At the SOGGA level, the (110) surface of MgHfZn₂ (space group Fm-3m) (film thickness 4.6 Å) shows a D(E) averaged from about 0.2 eV below to about 0.2 eV above EF of 0.945 states/eV per atom. At the SOGGA level, the point defect Nb_Hf in Hf₄RuRh₃ (space group I4/mmm) (site fraction 1/16) shows an energy of substitution of 1.38 eV. At the GGA-PBEsol level, MoFeCo₃ (space group P1) (remark: doubtful: it relaxed to a cell whose proportions differ from the given one's by over 8%) shows a D(E) averaged from about 0.4 eV below to about 0.4 eV above EF of 1.288 states/eV per atom, a spin polarisation in the vicinity of the Fermi level of -16.33 %, an isotropic shear modulus μ (Hill approximation) of 102.0 GPa, a VRH-averaged elastic modulus E of 266.8 GPa, a highest spin moment of any atom of 2.125 Bohr magnetons and an energy relative to the composition-weighted average of MoFe₄ and MoCo₄ in their I4/m forms of 54.76 meV per atom. According to HSE, Cs2GeF2BrCl3 (space group Fmm2) has a calculated VBM–CBM gap of 4.25 eV. According to LDA, the point defect V_Rb⁰ in ordered Rb₀.₅Na₀.₅MgP (space group P4mm) (24-atom host supercell) (remark: doubtful: the moment doesn't fit the electron count, so bands are partly filled on this k-mesh) has a net spin magnetic moment per cell of 0.627 Bohr magnetons and a highest spin moment of any atom of 0.103 Bohr magnetons. According to GGA-PBEsol, Mg3CdGe2 (space group Pn-3m) has a formation energy of -0.19 eV/atom. According to GGA-PBEsol, ordered HfSb₀.₂₅As₀.₅P₀.₂₅ (space group P-6m2) has a D(E) averaged from about 0.2 eV below to about 0.2 eV above EF of 0.234 states/eV per atom, an isotropic shear modulus μ (Hill approximation) of 69.01 GPa, a VRH-averaged elastic modulus E of 176.5 GPa, an elastic stiffness constant C11 of 185.2 GPa, an elastic stiffness constant C12 of 94.80 GPa and an elastic stiffness constant C13 of 107.7 GPa. At the LDA level, the (001) surface of BaSiTe₃ (space group P-1) (film thickness 7.9 Å) shows an ionisation energy of 5.27 eV.